First-principles data

| compound | symmetry | case | theory | surface energy σ [J m-2] |
|---|---|---|---|---|
| Cd2Pt3 | #83 | (201) facet | r2SCAN meta-GGA | 1.4 |
| Ni21Er2B6 | #225 | (110) facet | r2SCAN meta-GGA | 2.4 |
| Ga3Hf5 | #193 | (10-12) facet | r2SCAN meta-GGA | 1.9 |
| AgLuSb2 | #129 | (001) facet | r2SCAN meta-GGA | 0.6 |
| Ga11CuSe30 | #1 | (010) facet | r²SCAN+rVV10 | 0.1 |
| Mo6Fe7 | R-3m | (20-25) surface | r2SCAN meta-GGA | 2.8 |
| Pd3Se4 | Fd-3m | (210) surface | r2SCAN meta-GGA | 0.6 |
| La3AlTe6 | Cmc21 | (221) surface | r²SCAN+rVV10 | 0.5 |
| Th5PSe4 | I4/mmm | (001) surface | r2SCAN meta-GGA | 0.7 |
| Ga16Pd7Zr6 | #225 | (111) facet | r2SCAN meta-GGA | 1.3 |
| Zr2Hf2O | #123 | (100) facet | r2SCAN meta-GGA | 1.7 |
| Sn2Be2AsP3 | #5 | (10-1) facet | r2SCAN meta-GGA | 1.0 |